At the r²SCAN level, SrLaGa2 in P2_1/m shows a shear modulus of 24.5 GPa, a Young's modulus of 61.0 GPa, a Poisson ratio of 0.24, a density of 5.13 g/cm³, a hydrostatic bulk modulus of 39.2 GPa and a universal anisotropy index of 0.45.
At the r²SCAN level, BaY2Mg3 in P4/mmm shows a shear modulus of 17.3 GPa, a Young's modulus of 43.4 GPa, a Poisson ratio of 0.26, a density of 3.39 g/cm³, a hydrostatic bulk modulus of 29.8 GPa and a universal anisotropy index of 2.5.
According to r²SCAN+rVV10, C24H44Cu2O10 in P-1 has a shear modulus of 4.9 GPa, a Young's modulus of 12.4 GPa, a Poisson ratio of 0.26, a density of 1.42 g/cm³, a hydrostatic bulk modulus of 7.7 GPa and a universal anisotropy index of 0.88.
At the r²SCAN+rVV10 level, C9H9BrCuN5 in P-1 shows a shear modulus of 8.9 GPa, a Young's modulus of 23.2 GPa, a Poisson ratio of 0.31, a density of 2.10 g/cm³, a hydrostatic bulk modulus of 13.5 GPa and a universal anisotropy index of 12.
At the r²SCAN level, Sc6CoBi2 in P-62m shows a shear modulus of 43.0 GPa, a Young's modulus of 108 GPa, a Poisson ratio of 0.25, a density of 6.04 g/cm³, a hydrostatic bulk modulus of 71.8 GPa and a universal anisotropy index of 0.16.
At the r²SCAN level, BaRhN in P4_2/mmc shows a shear modulus of 42.1 GPa, a Young's modulus of 111 GPa, a Poisson ratio of 0.31, a density of 6.83 g/cm³, a hydrostatic bulk modulus of 94.4 GPa and a universal anisotropy index of 2.3.
According to r²SCAN+rVV10, C3H15Cl3MnNO3P in P2_1 has a shear modulus of 11.1 GPa, a Young's modulus of 28.2 GPa, a Poisson ratio of 0.27, a density of 1.85 g/cm³, a hydrostatic bulk modulus of 20.7 GPa and a universal anisotropy index of 0.23.
At the r²SCAN level, VMn5Ga4 in P4/mmm shows a shear modulus of 43.0 GPa, a Young's modulus of 110 GPa, a Poisson ratio of 0.28, a density of 7.03 g/cm³, a hydrostatic bulk modulus of 82.7 GPa and a universal anisotropy index of 2.1.